{"compound": "Pt1 Se2 Te2 Zr1", "space_group": "Cm", "system": "two-dimensional structure, layer count 1", "method": "r2SCAN+D3(BJ)", "remark": "doubtful", "ionization energy [eV]": 5.1}
{"compound": "Ag1 Au1 Ni2 Sn4", "space_group": "C2/m", "system": "neutral tin vacancy defect (next to 1 Ag, 2 Au and 3 Ni), 32-site supercell", "method": "HISS", "density of states within about 0.4 eV of the Fermi level [states/eV per atom]": 0.376}
{"compound": "MgHfO3", "space_group": "R-3", "system": "(10-11) surface, 13.1 Å film", "method": "DFT-HSE06", "mean distance to the nearest neighbour [Å]": 1.987, "distance between the film's outermost nuclei [Å]": 12.32, "shortest distance between two atoms [Å]": 1.883}
{"compound": "Hf1 Mg1 Pt1 Zn1", "space_group": "F4̄3m", "system": "neutral interstitial nitrogen, 32-atom supercell, referenced to the pure elements", "method": "r2SCAN+SOC", "remark": "doubtful: it includes the strain energy of another functional's geometry", "formation energy [eV]": -0.6}
{"compound": "Ti2TaSiGe5", "space_group": "C2", "method": "DFT-PBEsol", "formation energy [eV/atom]": -0.5}
{"compound": "In4N3As", "space_group": "P3m1", "system": "(11-20) surface, 3.7 Å film", "method": "PBEsol+D3(BJ)", "remark": "doubtful: it includes the strain energy of another functional's geometry", "surface energy [J/m2]": 1.0}
{"compound": "Ag5 Al1", "space_group": "P3̄m1", "system": "(112̄0) face, 8.7 Å thick layer", "method": "r2SCAN+SOC", "remark": "doubtful", "density of states within about 0.2 eV of the Fermi level [states/eV per atom]": 0.363}
{"compound": "C2 Hf1 In2 V3", "space_group": "P3m1", "system": "(112̄0) face, 4.6 Å thick layer", "method": "DFT-HSE06", "work function [eV]": 3.8}
{"compound": "RuAl2", "space_group": "Fddd", "system": "Br substituting for Ru, 1 in 8", "method": "rSCAN", "remark": "doubtful: it includes the strain energy of another functional's geometry", "substitution energy [eV]": 6.7}
{"compound": "Cr12 Ir3 Rh1", "space_group": "Fm3̄", "method": "DFT-r2SCAN", "density of states within about 0.4 eV of the Fermi level [states/eV per atom]": 1.333, "energy of mixing from Cr3Ir and Cr3Rh in the Pm-3n structure [meV/atom]": -0.759}
{"compound": "Mo3 Nb1 Se4 Te4", "space_group": "P3m1", "system": "iron on the molybdenum site (next to 6 Te), doped with 8.33% iron", "method": "PBEsol+DMFT", "largest lasting moment of a d shell in the paramagnet [μB]": 1.134, "largest instantaneous moment of a d shell [μB]": 2.059}
{"compound": "Mn1 Pt3", "space_group": "P6₃/mmc", "system": "(0001) face, 9.0 Å thick layer", "method": "DFT-HSE06", "density of states within about 0.2 eV of the Fermi level [states/eV per atom]": 0.507, "spin polarisation near the Fermi level [%]": -10.09, "largest spin moment on one atom [μB]": 4.442}
{"compound": "Cr1 Cu8", "space_group": "I4/mmm", "system": "(100) face, 7.6 Å thick layer", "method": "r2SCAN+rVV10", "work function [eV]": 4.6}
{"compound": "CaAl2Po4", "space_group": "I422", "method": "DFT-HSE06", "lattice constant a [Å]": 8.354, "lattice constant c [Å]": 6.860, "density [g/cm³]": 6.452, "mean distance to the nearest neighbour [Å]": 2.841, "mean distance from Ca to its 8 nearest neighbours [Å]": 3.515}
{"compound": "Mo2 Re1 S1 Se5", "space_group": "Cm", "method": "r2SCAN+SOC", "density of states within about 0.2 eV of the Fermi level [states/eV per atom]": 0.525}
{"compound": "Au2Cu3", "space_group": "R-3m", "method": "DFT-PBEsol", "volume [Å³/atom]": 15}
{"compound": "MnBiS2", "space_group": "C2/m", "method": "DFT-r2SCAN", "net magnetic moment [μB/atom]": 1.0}
{"compound": "Ge4 Se2 Sn3 Te5", "space_group": "Cm", "system": "sulfur on the tellurium site (site 4 of 5), doped with 6.67% sulfur", "method": "DFT-HSE06", "lattice constant a [Å]": 7.791, "lattice constant b [Å]": 4.219, "lattice constant c [Å]": 24.40, "mean distance from the doped site to its 6 nearest neighbours [Å]": 3.009, "change in volume per atom [%]": -0.665}
{"compound": "Mg5 Se4 Te1", "space_group": "I4̄m2", "system": "(100) face, 4.3 Å thick layer", "method": "WC", "theoretical band gap [eV]": 2.7}
{"compound": "stannite copper cobalt germanium sulfide", "system": "cadmium on the copper site, site fraction 1/8", "method": "DFT-HSE06", "remark": "not the ground state", "theoretical widest gap near the Fermi level [eV]": 1.313, "theoretical gap between filled and empty levels [eV]": 0.000, "net spin moment of the cell [μB]": 11, "largest spin moment on one atom [μB]": 2.387}
{"compound": "FeGe5N6O3", "space_group": "P1", "system": "middle pair", "method": "PBE0", "remark": "doubtful: it includes the strain energy of another functional's geometry", "interaction energy of the pair (negative for attraction) [eV]": -0.170}
{"compound": "Ga1 In3 P1 Sb3", "space_group": "R3m", "system": "neutral gallium self-interstitial, 32-site supercell", "method": "DFT-r2SCAN", "density of states within about 0.4 eV of the Fermi level [states/eV per atom]": 0.144}
{"compound": "Co2Ni3Al5", "space_group": "P4/mmm", "method": "DFT-PBEsol", "lattice constant a [Å]": 2.825, "lattice constant c [Å]": 14.47}
{"compound": "In1 Sr2", "space_group": "P31m", "system": "silver on the indium site (6-fold site), site fraction 1/9", "method": "r2SCAN+D3(BJ)-ATM", "substitution energy [eV]": 0.8}
{"compound": "Fe1 Ir2 Ti3", "space_group": "P4/mmm", "system": "(101) face, 11.2 Å thick layer", "method": "r2SCAN+rVV10", "density of states within about 0.2 eV of the Fermi level [states/eV per atom]": 0.657}
{"compound": "As3 In8 Sb5", "space_group": "P1̄", "method": "DFT-PBEsol", "bulk modulus [GPa]": 59}
{"compound": "Sb2STe2", "system": "sheet", "method": "DFT-HSE06", "lattice constant a [Å]": 4.132, "lattice constant b [Å]": 7.512, "height between the outermost atoms [Å]": 7.620}
{"compound": "Br6 Hf1 Ti1", "space_group": "P3̄1m", "system": "neutral interstitial hydrogen, 24-site supercell", "method": "HSE06+D3(BJ)", "density of states within about 0.4 eV of the Fermi level [states/eV per atom]": 0.010, "net spin moment of the cell [μB]": 3, "largest spin moment on one atom [μB]": 1.504}
{"compound": "WC-type tantalum nitride", "system": "lutetium on the tantalum site, site fraction 1/18", "method": "DFT-r2SCAN", "substitution energy [eV]": 1.1}
{"compound": "La4 Pt1 S1 Se1 Te1", "space_group": "Imma", "method": "DFT-r2SCAN", "density of states within about 0.4 eV of the Fermi level [states/eV per atom]": 0.680, "energy of mixing from La4PtSeS2 and La4PtSeTe2 in the Imma structure [meV/atom]": 70.65}
{"compound": "cobalt phosphosulfide", "space_group": "P2₁/c", "system": "(010) face, 8.0 Å thick layer", "method": "r2SCAN+rVV10", "electron affinity [eV]": 5.0}
{"compound": "In1 Mg3 Rh3", "space_group": "R3̄m", "system": "iridium on the rhodium site, site fraction 1/12", "method": "TM", "density of states within about 0.4 eV of the Fermi level [states/eV per atom]": 0.313}